Simulation summary

* AuCu4 in #139, (110) facet, 7.7 Å film: OFR2 mean density of states in a window of roughly ±0.2 eV centred on E_F 0.301 states/eV per atom
* ScPdSi in #187, (11-20) facet, 6.3 Å film: DFT-PBEsol (remark: doubtful: the cells may differ in a second way, such as a distortion that only some of them made, so their differences needn't come from the stated change) surface energy γ 1.82 J/m^2
* Pt2Ni3Cu5 in #187, Au_Pt, 16.7% Au: DFT-r2SCAN (remark: doubtful: the cells may be in different spin or electronic states, so their differences needn't come from the stated change) mean density of states in a window of roughly ±0.4 eV centred on E_F 0.831 states/eV per atom, total spin magnetic moment of the cell 3.242 Bohr magnetons
* Hf5AlPb2 in #140, (101) facet, 7.4 Å film: DFT-PBEsol surface energy γ 1.72 J/m^2
* RbAuZnS2 in #12, Br_S, 1 in 12: GW (G0W0 from r2SCAN) (remark: doubtful) computed maximum bandgap in the neighbourhood of the Fermi energy 1.199 eV
* CaZnAl in #44, (100) facet, 9.0 Å film: BLYP computed band gap 0.00 eV
* ordered Cs2S0.5Se0.5 in #166, O_S, 1 in 4: TASK computed maximum bandgap in the neighbourhood of the Fermi energy 3.611 eV, computed gap between the highest occupied and lowest unoccupied levels 3.611 eV
* La3YBi3Sb in Amm2: PET-OMat-S (machine-learned potential) E_f -1.05 eV per atom
* TaIrNiZn in I-4m2, (100) surface, 5.8 Å film: DFT-HSE06 mean density of states in a window of roughly ±0.2 eV centred on E_F 0.519 states/eV per atom
* V3CoNi2Si3 in P3m1: r2SCAN+rVV10 E_f -0.08 eV per atom
* AuSn4 in #88, (110) facet, 4.4 Å film: DFT-r2SCAN (remark: doubtful) mean density of states in a window of roughly ±0.2 eV centred on E_F 0.277 states/eV per atom
* Pt2Au13 in #2, V_Au^× (site 6 of 7), 30-atom cell, Au-rich: DFT-r2SCAN formation energy 0.66 eV